First-principles data

DFT-r2SCAN predicts that interstitial N at the Σ5 (310)[001] symmetric tilt grain boundary in θ-CuAl2 (solute coverage of 2.2 nm⁻²) (remark: may include another fault beside the boundary) has a shortest N-Al distance of 1.87 Å and an expansion normal to the boundary, relative to the clean one of 0.11 Å.